Calculated properties

* adsorbate-free wurtzite-type ZnO(10-10), surface Zn atom (bonded to 3 O, and to F of the adsorbate; level with the adsorbate-free surface's top heavy atom; Zn-O 1.93 to 2.08 Å, Zn-adsorbate F 1.94 Å) beside reacted HF (split into F (on Zn) and H (on O)), adsorbed at an areal density of 0.75/nm²: r2SCAN ΔSCF on r2SCAN+rVV10 geometries (remark: its lab check passed, but had no case like this; its calibration, in a metal, may not carry over; other products may be lower) core-level Zn 2p3/2 binding energy (from the vacuum level of the adsorbate-free surface, calibrated to one measured line) 1026.89 eV